1. Sb2Te3 (R-3c): GGA-PBEsol calculated energy band gap 0.00 eV; vs expt.: Sb2Te3 (R-3m): band gap = 0.3 eV (300 K)
2. Zr9Pd11 (I4/m), at 16 GPa: r²SCAN ΔV/V -8.613 %
3. CaAs (P63/mmc), started as NiAs type: r²SCAN+D3(BJ) (remark: doubtful: it includes the strain energy of another functional's geometry) relative total energy (P-62m phase taken as zero) 336.9 meV per atom
4. Ru2CuAl (P4/mmm): PET-OMat-S (machine-learned potential) lowest optical phonon frequency at Γ (imaginary shown as negative) 13.63 cm^-1
5. C4H4As8 (P21/c), at 4 GPa: rVV10 calculated energy band gap 0.00 eV
6. Ti4Co3IrAs4 (P-43m): RS-DDH calculated minimum direct band gap 1.175 eV, 50th-percentile optical transition energy 3.526 eV
7. SrAuO2 (C2/m), -0.5% uniaxial strain along [010]: MS-B86bl energy relative to the unstrained structure 0.220 meV per atom, uniaxial normal stress (compression negative) -0.679 GPa
8. C6H14AgN4O12 (P-1), +2% biaxial strain in the (001) plane: rVV10 (remark: doubtful: the average over energy may be far from the value at the Fermi level itself, and can even change the other way) DOS near EF (about ±0.4 eV) 0.109 states/eV per atom
9. C10H8N2S2 (P21/c): DD-r²SCANH calculated minimum direct band gap 4.947 eV
10. SiH4 (C2/c), at 4 GPa: r²SCAN+D3(BJ) (remark: doubtful: two programs disagree under rev-vdW-DF2) volume per atom 8.9 Å³/atom
11. C3H3IN2O3 (P21/m), at 4.5 GPa: rVV10 lowest optical phonon frequency at Γ (imaginary shown as negative) 56.82 cm^-1
12. Bi2Se3 (Pccn): GGA-PBEsol hole eff. mass (directional harmonic avg.) 0.350 m0; vs expt.: Bi2Se3 (R-3m): hole mass = 0.125 m_e